First-principles data

r²SCAN run on Ca3MnNiO6 [R-3c], Sn substituting for Mn, 1 in 4 (remark: not the ground state) finished: lattice constant a = 9.186 Å, lattice constant c = 10.59 Å, mean distance from the doped site to its 6 nearest neighbours = 2.035 Å, change in volume per atom = 2.737 %
r²SCAN+D3(BJ) run on S10 Sn3 V2 [C2/m], atomically thin sheet, 1 ML finished: computed band gap = 0.24 eV
r²SCAN run on Ba1 Pt1 Sn3 [I4mm], Ga_Sn center (8-fold site), substitution level 1/15 finished: density of states within about 0.4 eV of the Fermi level = 0.339 states/eV per atom
r²SCAN run on C2 Nb4 P1 Sn1(11-20) [P-6m2], film thickness 8.1 Å finished: density of states within about 0.2 eV of the Fermi level = 0.615 states/eV per atom
GGA-PBEsol run on Fe5 Ge2 Ru1 Si1 Ti3 [Cm] finished: transverse speed of sound in a polycrystal = 4.130 km/s, elastic Debye temperature = 599.5 K
PET-OMAD-S (machine-learned potential) run on In4GaTe4Se [Imm2] finished: formation energy = -0.30 eV/atom
r²SCAN run on CdBi2PbO6 [R3], H substituting for O (site 1 of 2), 1 in 24 finished: net spin moment of the cell = 1 μB, largest spin moment on one atom = 0.200 μB
optB88-vdW run on CaTlSCl [R3m] finished: hole mass (harmonic mean over directions) = 0.682 m_e, shear modulus (Hill average) = 12.97 GPa, Young's modulus (Hill average) = 33.44 GPa, elastic constant C11 = 52.83 GPa, elastic constant C12 = 19.00 GPa